Calculated properties

PtAg₂Hg₂Cu₃ (Pmmm)
functional: SevenNet-0 (machine-learned potential)
K0: 121 GPa

MgSc₄AgZn₂ (R3̄m)
functional: MACE-MPA-0 (machine-learned potential)
K0: 62 GPa

Zr₃TiNb₂Sn₂Pb (Amm2)
functional: PET-OMat-S (machine-learned potential)
K0: 119 GPa

Zn3HgSe2Te2 (Amm2)
functional: r2SCAN
K0: 53 GPa

La₂Zn₂SiGe (C2/m)
functional: PET-OMAD-S (machine-learned potential)
K0: 74 GPa

In₄PAsBi₂ (Amm2)
functional: PBEsol
K0: 45 GPa

Fe₄Co₈InGa₃ (Pm3̄m)
functional: PET-OMat-S (machine-learned potential)
K0: 181 GPa

Pb3GeO8 (P2)
functional: PBEsol
K0: 141 GPa

Sc₂TiB₆ (P6/mmm)
functional: MACE-MPA-0 (machine-learned potential)
K0: 203 GPa

RuIrCo₃ (Imm2)
functional: SevenNet-0 (machine-learned potential)
K0: 283 GPa

Ba5BiSbO2 (Cm)
functional: MACE-MPA-0 (machine-learned potential)
K0: 27 GPa

Ba2Cu3O5 (Immm)
functional: PBEsol
K0: 115 GPa

CsTiSeS₂ (P1̄)
functional: PBEsol
K0: 19 GPa

Zr2Ti3O5 (C2/m)
functional: MACE-MPA-0 (machine-learned potential)
K0: 167 GPa

La₃Rh₂CuIn₃ (P6̄2m)
functional: PBEsol
K0: 88 GPa

ScMnS2 (P4/mmm)
functional: PBEsol
K0: 83 GPa

In₂AlNP₂ (Imm2)
functional: PBEsol
K0: 91 GPa

K₃In₂Br₅ (I4/mmm)
functional: PBEsol
K0: 18 GPa

ordered SrS₀.₂₅Se₀.₇₅ (P2/c)
functional: PET-OMat-S (machine-learned potential)
K0: 42 GPa

BaSrLa2Al4O12 (I4/mmm)
functional: SevenNet-l3i5 (machine-learned potential)
K0: 172 GPa

Mg2Sc2Ag3 (R-3m)
functional: PBEsol
K0: 66 GPa

BaSr₂Cu₃As₃ (R32)
functional: PET-MAD-S 1.6 (machine-learned potential)
K0: 57 GPa

TiPdIn (P6̄2m)
functional: MACE-MPA-0 (machine-learned potential)
K0: 112 GPa

BaLa₂Ru₆Sb₆ (Fmmm)
functional: PET-OMAD-S (machine-learned potential)
K0: 101 GPa